Computed values

| Crystal | Space group | System | Functional | Volume [Å3/atom] |
|---|---|---|---|---|
| InGa₄P₃Sb₂ | R3m | +1.5% biaxial strain in the (0001) plane | r²SCAN | 25 |
| Al₅BiAs₂Se₃ | Pmm2 | - | HSE12s+SOC | 26 |